Simulation summary

According to TASK, an N DB with two Si back bonds near the Si3N4/(001) Si interface (distance from interface 2 into the amorphous Si3N4: 3.3 Å) (remark: one site in one model; one charge is only metastable; the same calculation in HSE06 missed its lab check) has an ε(+1/0) − E_VBM, Si of -1.48 eV.

According to HSE06, a regular Si-Si bond with added OH near the interface of nitrided SiO2 on Si(001) (1.2 Å into the Si from interface 1) (remark: one site in one model; one charge is only metastable; a lower structure may be missing; its rebonding leaves an atom further out short of a bond; the defect moves or rebonds away from this site; this method missed its lab check) has an ε(+1/0) − E_VBM, Si of 1.35 eV.

At the TASK level, an O vacancy close to an interface in the HfO2:Al/SiO2/Si(001) stack (0.5 Å into the amorphous SiO2 from interface 2, the first interface of SiO2 with HfO2) (remark: one site in one model; one charge is only metastable; includes a wider rearrangement of the stack; the same calculation in HSE06 missed its lab check) shows an ε(+2/0) − E_VBM, Si of -0.74 eV and an ε(+1/0) − E_VBM, Si of -2.15 eV.

At the r2SCAN level, a Si monovacancy near the interface between Si4O5N2 and Si(001) (3.4 Å into Si from interface 1, 4-fold Si-coordinated site) (remark: one site in one model; a nearby site is lower; a lower state of another sort isn't counted; a broken-symmetry spin state; the same calculation in HSE06 missed its lab check) shows an ε(0/-1) − E_VBM, Si of 0.53 eV.

At the HSE06 level, V_Si with 2 H atoms added, near the interface of HfO2 on Si(001) (interface 1 (HfO2 on the upper Si(001) face), 3.1 Å into the Si) (remark: one site in one model; a metastable level; the passivant doesn't stay bonded at the defect; includes a wider rearrangement of the stack; its depth differs with its charge; this method missed its lab check) shows an ε(+3/+2) − E_VBM, Si of 1.13 eV.